Simulation summary

At the r2SCAN level, orthorhombic TaGaO₄ (space group Pnc2) shows a volume per atom of 10.7 Å³ per atom.

At the SevenNet-0 (machine-learned potential) level, tetragonal Pt₂Hf (space group I4/mmm) shows a volume per atom of 17.2 Å³ per atom.